Simulation summary

HSE06 gives a substitutional As impurity at the S site (As_S) (next to 2 Hg and 4 Mg) in HgMg3S4 (space group Cmmm, no. 65) (substituted fraction x = 1/16) a computed E_gap (HOMO-LUMO) of 0.000 eV.

r2SCANh predicts that a substitutional Hf impurity at the Cu site (Hf_Cu) in wurtz-stannite Cu2MgS4Si (substituted fraction x = 1/8) (remark: doubtful: differences from other cells or methods may come from unequal k-meshes, smearings or other settings) has a largest single-site spin moment (m_max) of 0.474 μB.

HSE06 predicts that Cu2PdY3(110) (space group P4/mmm, no. 123) (slab thickness = 9.7 Å) has a density of states within about 0.2 eV of the Fermi energy of 0.669 states/eV per atom.

HSE06 predicts that MgLa2Co2 (space group P4/mbm) has a density of states within about 0.4 eV of the Fermi energy of 0.589 states/eV per atom.